Computed values

[DFT (r2SCAN)] KCeGeSe4 in P21: bulk modulus B_0 = 21 GPa
[DFT (PBEsol)] V4Mo3Al in P4/mmm: bulk modulus B_0 = 217 GPa
[DFT (r2SCAN)] Zr3Ti2Si3 in P63/mcm, (10-10) surface: r2SCAN-calculated fluorine adsorption energy ΔE_F = -3.192 eV
[DFT-LDA] Hf3Te4 in No. 12: density = 9.98 g/cm3, formation energy with respect to competing phases = 25 meV per atom, total DOS at the Fermi energy = 0.46 per eV per atom
[DFT (r2SCAN)] Pr2HoSi2 in No. 127 (remark: 4f moments left out; the magnetic order is undecided): magnetic moment per atom = 0.09 Bohr magnetons per atom
[hybrid DFT (HSE06)] CdSiP2 chalcopyrite: E_form = -0.27 eV atom⁻¹; vs measured: formation enthalpy -108.8 kJ/mol
[DFT-LDA] HfAl4C4 in No. 164: G = 129 GPa, elastic modulus = 316 GPa
[hybrid DFT (HSE06)] PbMg7Al8O8N8 in No. 1: E_form = -1.93 eV atom⁻¹
[DFT (r2SCAN)] Ba3GaN3 in No. 176: volume per atom = 22.9 Å3/atom
[DFT (r2SCAN)] Mo2AlC MAX phase in P63/mmc: bulk modulus B_0 = 209 GPa
[RPBE] Y5Sb4Se in Immm, (105) surface (remark: on (105), next to Sb and Y, at a higher saddle than the lowest, with the bond at 1.40 Å): E_TS for N2 dissociation in RPBE = 2.899 eV
[r2SCAN+U] MgMn3O4 in No. 221: volume per atom = 10.6 Å3/atom